Calculated properties

* Li3In (Fm-3m), (110) surface plane, film 7.0 angstroms in thickness: WC (remark: doubtful) density of states within about 0.2 eV of the Fermi energy 0.436 states/eV per atom
* niobium disulfide (P-3m1), two-dimensional (2D) nanosheet, 1L nanosheet: PBE+D3(BJ) density of states within about 0.2 eV of the Fermi energy 0.594 states/eV per atom
* L12 MnNi3 (Pm-3m): DFT (PBEsol) density of states within about 0.2 eV of the Fermi energy 1.140 states/eV per atom, average v_F 2.382 10⁵ m/s, spin polarization P close to the Fermi level 11.64 %, maximum atom-resolved spin moment 3.063 Bohr magnetons; vs lab value: ordered moment = 3.15 μB (for Mn, atomically ordered alloy, approximate value)
* B1 zirconium nitride, (110) surface plane, film 8.1 angstroms in thickness: DFT (PBEsol) density of states within about 0.2 eV of the Fermi energy 0.516 states/eV per atom
* Pt2GeSi, (100) film, about 7 Å thick (on the ordered crystal's own axes): DFT (PBEsol) density of states within about 0.2 eV of the Fermi energy 0.410 states/eV per atom
* BaTaS3 (P63/mmc), (10-10) surface, 6.0 Å film: DFT (PBE) (remark: doubtful) density of states within about 0.2 eV of the Fermi energy 0.295 states/eV per atom
* TiTaAl2 (Pmmm), (110) surface plane, film 6.9 angstroms in thickness: DFT (PBEsol) density of states within about 0.2 eV of the Fermi energy 1.053 states/eV per atom
* LuScSbBi, thin film exposing the (11-20) face, thickness ≈ 9 Å: DFT (PBE) density of states within about 0.2 eV of the Fermi energy 0.297 states/eV per atom
* HfTiC2 (Pmmn): DFT (PBEsol) density of states within about 0.2 eV of the Fermi energy 0.150 states/eV per atom
* TiW (Cmmm): DFT (r2SCAN) density of states within about 0.2 eV of the Fermi energy 1.318 states/eV per atom, average v_F 4.201 10⁵ m/s
* TaMo3N4 (P-3m1): DFT (r2SCAN) density of states within about 0.2 eV of the Fermi energy 0.338 states/eV per atom
* MoReS4 (Cm): PW91 density of states within about 0.2 eV of the Fermi energy 0.447 states/eV per atom
* CuAuSn (I4/mmm): DFT (PBE) density of states within about 0.2 eV of the Fermi energy 0.296 states/eV per atom
* LiTa2S4 (P-3m1): PBE+D3(BJ) density of states within about 0.2 eV of the Fermi energy 0.382 states/eV per atom
* Al2Cu (C2/m), (001) surface plane, film 9.0 angstroms in thickness: r2SCAN+rVV10 density of states within about 0.2 eV of the Fermi energy 0.325 states/eV per atom
* AlZr (P-6m2), (11-20) surface plane, film 7.7 angstroms in thickness: DFT (r2SCAN) density of states within about 0.2 eV of the Fermi energy 0.719 states/eV per atom
* TiTaSi4 (Amm2): optB86b-vdW density of states within about 0.2 eV of the Fermi energy 0.444 states/eV per atom
* Hf2ZrSe3Te3 (Cm), sheet, 2 layers: DFT (r2SCAN) density of states within about 0.2 eV of the Fermi energy 0.113 states/eV per atom
* dhcp Co (P63/mmc), (0001) surface, 9.9 Å film: DFT (PBEsol) density of states within about 0.2 eV of the Fermi energy 1.048 states/eV per atom, spin polarization P close to the Fermi level -70.58 %, maximum atom-resolved spin moment 1.796 Bohr magnetons
* C40 niobium disilicide (P6422), (0001) surface plane, film 6.6 angstroms in thickness: DFT (r2SCAN) density of states within about 0.2 eV of the Fermi energy 0.824 states/eV per atom
* alpha-tin monoxide (P4/nmm): PBE+rVV10L density of states within about 0.2 eV of the Fermi energy 0.037 states/eV per atom
* CoSi2, (111) film, about 9 Å thick, with Cu for the outermost Si: DFT (PBEsol) density of states within about 0.2 eV of the Fermi energy 0.366 states/eV per atom
* Ag (R-3m), (0001) surface, 7.3 Å film: SCC-DFTB (tight binding) density of states within about 0.2 eV of the Fermi energy 0.374 states/eV per atom
* PtPdGe2 (Pmc21), (010) surface plane, film 12.3 angstroms in thickness: BLYP density of states within about 0.2 eV of the Fermi energy 0.464 states/eV per atom
* ZrSeTe (P3m1): DFT-LDA density of states within about 0.2 eV of the Fermi energy 0.241 states/eV per atom, average v_F 4.324 10⁵ m/s
* PdNiGe2 (P21/m), (010) surface plane, film 7.0 angstroms in thickness: DFT (PBEsol) (remark: doubtful) density of states within about 0.2 eV of the Fermi energy 0.419 states/eV per atom
* HfTiGeSi3 (C2), (100) surface plane, film 6.4 angstroms in thickness: DFT (r2SCAN) density of states within about 0.2 eV of the Fermi energy 0.506 states/eV per atom
* BiPd (P63/mmc): DFT (PBEsol) density of states within about 0.2 eV of the Fermi energy 0.478 states/eV per atom, average v_F 8.553 10⁵ m/s
* PbSiGe2 (R3m): DFT-LDA density of states within about 0.2 eV of the Fermi energy 0.162 states/eV per atom, average v_F 6.189 10⁵ m/s
* GaBSb2 (R3m), (11-20) surface plane, film 6.0 angstroms in thickness: DFT (PBEsol) (remark: doubtful) density of states within about 0.2 eV of the Fermi energy 0.114 states/eV per atom
* TaGe2, (0001) film, about 9 Å thick, with Si for the outermost Ge: DFT (PBE) density of states within about 0.2 eV of the Fermi energy 0.777 states/eV per atom
* 3R-niobium diselenide, two-dimensional (2D) nanosheet, number of layers: 3: DFT-LDA density of states within about 0.2 eV of the Fermi energy 0.861 states/eV per atom